{"formula": "trigonal ordered Ga₀.₅Al₀.₅As", "sg": "P3m1", "case": "ordering with P3m1 symmetry, 17% of pairs unlike", "xc": "PBEsol", "ΔE_f [eV atom⁻¹]": -0.36}
{"formula": "tetragonal intermetallic ScMn₄Ga₄Al₄", "sg": "I4/mmm", "xc": "PBE", "ΔE_f [eV atom⁻¹]": -0.29}
{"formula": "AgTe", "sg": "F-43m", "xc": "LDA", "ΔE_f [eV atom⁻¹]": 0.13}
{"formula": "GeZrO3", "sg": "P4mm", "xc": "rVV10", "remark": "doubtful: it includes the strain energy of another functional's geometry", "ΔE_f [eV atom⁻¹]": -2.48}
{"formula": "tetragonal cobalt manganese antimonide (CoMnSb)", "sg": "I4̄m2", "xc": "vdW-DF-cx", "remark": "not the ground state; doubtful: it includes the strain energy of another functional's geometry", "ΔE_f [eV atom⁻¹]": 0.10}
{"formula": "tetragonal TiHfCN", "sg": "P4/mmm", "xc": "PBEsol", "ΔE_f [eV atom⁻¹]": -1.48}
{"formula": "triclinic H₁₂CuPbN₂O₆", "sg": "P1̄", "xc": "rev-vdW-DF2", "ΔE_f [eV atom⁻¹]": -0.76}
{"formula": "tetragonal GeCuPF", "sg": "P4/mmm", "xc": "r2SCAN", "ΔE_f [eV atom⁻¹]": -0.58}
{"formula": "tetragonal Ag₂Mg₂CS", "sg": "P4mm", "xc": "PET-MAD-S 1.6 (machine-learned potential)", "ΔE_f [eV atom⁻¹]": 0.01}
{"formula": "hexagonal intermetallic SrZn₅", "sg": "P6/mmm", "xc": "PBEsol", "ΔE_f [eV atom⁻¹]": -0.20}
{"formula": "orthorhombic iron platinum boride (FePt₃B₂)", "sg": "Fmm2", "xc": "SevenNet-l3i5 (machine-learned potential)", "remark": "doubtful: it relaxed to a cell whose proportions differ from the given one's by over 8%", "ΔE_f [eV atom⁻¹]": -0.07}
{"formula": "tetragonal thulium cobalt arsenide (TmCo₂As₂)", "sg": "P4/nmm", "xc": "PBE", "ΔE_f [eV atom⁻¹]": -0.69}